Computed values

1. InSc3S6 [No. 141], temperature: 600, bands: hse06, carriers: electrons, doping: 19: strained cells' levels (r²SCAN, without spin-orbit coupling) electrons' deformation potential 1.6 eV
2. ZrAg2Te3 [No. 12]: r2SCAN meta-GGA bulk modulus 36 GPa
3. CuBa [No. 63]: r²SCAN+rVV10 shear modulus 9 GPa, Young's modulus 22 GPa
4. CoFeSi [No. 62], compare: mixture: BEEF-vdW against the same mixture relaxed again energy in BEEF-vdW above the mixture of its competing phases 73 meV per atom
5. YCa4Se5 [No. 139]: r2SCAN meta-GGA formation energy -2.25 eV/atom
6. BaHgO2 [R-3m]: r²SCAN, harmonic lowest optical phonon at Γ (negative if imaginary) by r2SCAN 77 cm⁻¹, highest phonon at Γ without the LO shift by r2SCAN 643 cm⁻¹, lowest phonon among the waves that double the cell (negative if imaginary) by r2SCAN 19 cm⁻¹, most imaginary phonon (negative, or 0 if there is none) by r2SCAN 0 cm⁻¹, top of the phonon spectrum by r2SCAN 708 cm⁻¹, mean phonon frequency by r2SCAN 222 cm⁻¹
7. Co7Zr4Si6 [No. 229]: r2SCAN meta-GGA magnetic moment 0.05 μB/atom
8. Y4Zn3In [R-3m]: r2SCAN meta-GGA density 5.84 g/cm³, energy above competing phases 17 meV/atom, cohesive energy 3.36 eV/atom, states at Fermi level 0.87 per eV per atom
9. TaLi7O6 [No. 146]: r2SCAN meta-GGA bulk modulus 103 GPa
10. AuNa2As [No. 63]: r2SCAN meta-GGA lattice thermal conductivity along a at 300 K by the Boltzmann equation in r2SCAN 1.09 W/(m K), lattice thermal conductivity along b at 300 K by the Boltzmann equation in r2SCAN 1.14 W/(m K), lattice thermal conductivity along c at 300 K by the Boltzmann equation in r2SCAN 1.46 W/(m K), free path beyond which half of the heat is carried at 300 K by the Boltzmann equation in r2SCAN 11.0 nm, mean lattice thermal conductivity with one isotope of each element at 300 K by the Boltzmann equation in r2SCAN 1.23 W/(m K), share of the heat-carrying phonons' scattering that is by four-phonon collisions at 300 K by the Boltzmann equation in r2SCAN 15.4 %
11. PtBa2K2 [No. 166]: r2SCAN meta-GGA volume 57.1 Å³/atom
12. NiGd2P2 [No. 194]: r2SCAN meta-GGA formation energy -1.47 eV/atom
13. PdMg4La [No. 63]: r2SCAN meta-GGA formation energy -0.34 eV/atom
14. Zn2GeS4 [No. 82]: r2SCAN meta-GGA volume 20.7 Å³/atom
15. pyrochlore Ir2Ca2O7: r2SCAN meta-GGA largest atomic moment 0.19 μB, magnetisation 0.08 T, size of the spin polarisation at Fermi level 51 %, lead of parallel spins over the best other order 4 meV per magnetic atom
16. Mg2HfO4 [C2/m]: r2SCAN meta-GGA theoretical band gap 4.42 eV
17. V4ZnCu3O14 [No. 1]: Boltzmann equation in the hybrid HSE06 share of the lattice thermal conductivity that is tunnelling between modes at 300 K by the Boltzmann equation in HSE06 33.02 %, mean width of the phonons, as a share of their frequency, at 300 K by the Boltzmann equation in HSE06 4.06 %
18. cobalt antimony sulfide (CoSbS) [No. 198]: strained cells' levels (r²SCAN, without spin-orbit coupling) electrons' deformation potential 2.0 eV
19. Bi4Na2O7 [No. 15]: r2SCAN meta-GGA lattice thermal conductivity in its best direction at 300 K by the Boltzmann equation in r2SCAN 1.54 W/(m K)
20. Zr6N5 [No. 12]: r2SCAN meta-GGA mean ε2 of the transitions between bands from 800 to 2500 nm 46.0, mean absorption of a small sphere in water from 700 to 1350 nm 3.7 μm² per μm³, mean absorption of a small sphere in water from 400 to 700 nm 21.3 μm² per μm³
21. FeMnY2O6 [No. 14], temperature: 300: Boltzmann equation in r²SCAN mean width of the phonons, as a share of their frequency, in r2SCAN at 300 K 2.5 %, share of the lattice thermal conductivity that is tunnelling between modes in r2SCAN at 300 K 11.95 %
22. RhInF6 [No. 148]: HSE06 hybrid DFT lattice thermal conductivity in its best direction at 300 K by the Boltzmann equation in HSE06 10.72 W/(m K)
23. Co5Fe [No. 164]: r2SCAN meta-GGA formation energy -0.07 eV/atom
24. Zr2AlGe [Amm2], spin-orbit: if heavy: phonons alone in r²SCAN, at 300 K phonon-limited resistivity at 300 K in r2SCAN, with any correction for spin-orbit coupling 21.89 μΩ cm, mean free path of electrons at 300 K in r2SCAN, with any correction for spin-orbit coupling 8.2 nm
25. TaDyN2(0 1 2) surface [No. 62]: r2SCAN meta-GGA work function 2.80 eV
26. pyrite-type SnO2 [Pa-3]: HSE06, with r²SCAN's spin-orbit correction theoretical band gap in the photodiode 2.57 eV
27. InGeTe [No. 166]: Boltzmann equation in the hybrid HSE06+D3 (remark: relaxed again to a volume 8% smaller than its try's) share of the lattice thermal conductivity that is tunnelling between modes at 300 K by the Boltzmann equation in HSE06 0.34 %, mean width of the phonons, as a share of their frequency, at 300 K by the Boltzmann equation in HSE06 0.53 %
28. AlCdSbS [No. 31], temperature: 300: DFT (PBEsol) lattice thermal conductivity in its best direction at 300 K by the Boltzmann equation in PBEsol 8.97 W/(m K), mean lattice thermal conductivity with one isotope of each element at 300 K by the Boltzmann equation in PBEsol 7.82 W/(m K), share of the heat-carrying phonons' scattering that is by four-phonon collisions at 300 K by the Boltzmann equation in PBEsol 16.7 %, free path beyond which half of the heat is carried at 300 K by the Boltzmann equation in PBEsol 268.1 nm, lattice thermal conductivity along a at 300 K by the Boltzmann equation in PBEsol 8.97 W/(m K), lattice thermal conductivity along b at 300 K by the Boltzmann equation in PBEsol 6.56 W/(m K)
29. Sn3Mg2O8 [No. 186]: HSE06 hybrid DFT lattice thermal conductivity in its best direction at 300 K by the Boltzmann equation in HSE06 13.66 W/(m K)
30. TiLi8S6 [No. 185]: HSE06 hybrid DFT theoretical band gap 3.48 eV
31. ScHf4N4 [I4/m]: the Boltzmann equation for a metal (on r²SCAN's electron-phonon coupling, with PBEsol's spin-orbit correction) mean free path of electrons at 300 K in r2SCAN, with any correction for spin-orbit coupling 5.6 nm, phonon-limited resistivity at 300 K in r2SCAN, with any correction for spin-orbit coupling 33.50 μΩ cm, resistivity at 300 K of a square wire 8 nm wide in r2SCAN, with any correction for spin-orbit coupling 40.9 μΩ cm, Drude lifetime of the electrons at 300 K in r2SCAN, with any correction for spin-orbit coupling 8.8 fs, ratio of the highest to the lowest resistivity by direction in r2SCAN, with any correction for spin-orbit coupling 1.43, phonon-limited resistivity at 300 K along the best direction in r2SCAN, with any correction for spin-orbit coupling 26.78 μΩ cm
32. Sr5As3O12F apatite, gap: G0W0: G0W0 from r²SCAN theoretical least direct gap by G0W0, before the exciton 7.40 eV